Computed values

When Li2YBiTe4 in P2/m is calculated with AM05, the E_f is -0.89 eV atom⁻¹.